DFT results

According to LDA, Ca3Mn2O7 in I4/mmm (remark: not the ground state) has a net magnetic moment of 0.5 μB/atom.